Calculated properties

When the barium calcium gold silicide BaCaAu2Si2 (Pmm2) is calculated with PBEsol, the lattice constant a is 4.249 Å, the b is 4.594 Å and the c is 7.422 Å.